{"compound": "tetragonal silver indium chromium oxide (AgInCr2O8)", "space_group": "I-4", "system": "Ag(Cr)^{×} (site 2 of 2), supercell size: 24 atoms", "method": "PBE+U", "remark": "doubtful", "net spin moment of the cell [μB]": 1.036, "largest spin moment on one atom [μB]": 0.204}
{"compound": "tetragonal neodymium rhodium silicide (NdRh2Si2)", "space_group": "I4/mmm", "system": "(100) face, 6.1 Å slab", "method": "PBEsol", "surface energy [J/m2]": 2.0}
{"compound": "tetragonal ordered AlP0.5Sb0.5", "space_group": "P-4m2", "system": "Sn(Sb), sublattice concentration 1/8", "method": "PBE", "lattice constant a [Å]": 4.110, "lattice constant c [Å]": 5.957, "mean distance from the doped site to its 4 nearest neighbours [Å]": 2.636, "change in volume per atom [%]": 0.070}
{"compound": "monoclinic In3Al2PAs4", "space_group": "Cm", "method": "HSE06@PBE", "calculated widest gap near the Fermi level [eV]": 1.179, "calculated gap between filled and empty levels [eV]": 1.179}